Within HSE06-D3(BJ)//r2SCAN+rVV10, the etch step (*O)3SiBr + HCl(g) → (*O)2SiBrCl + *OH (HCl breaking the Si-O back bond) on α-cristobalite SiO2(101) surface with 4.9 single silanols/nm² (supercell cross-section 1.63 nm²) (remark: not checked against measurements) is found to have a reactant adsorption energy (negative if bound) of -0.48 eV.